* monoclinic HgAg2SiSeTe3 (#8): MACE-MPA-0+D3(BJ) (machine-learned potential) bulk modulus B 42 GPa
* trigonal NiCo2RuSi2 (#156): r2SCAN calculated band gap Eg 0.00 eV
* tetragonal C5H12S4 (#82): rVV10 cell volume per atom 11.1 A^3/atom
* tetragonal Ta2HgO6 (#136): LDA calculated band gap Eg 2.31 eV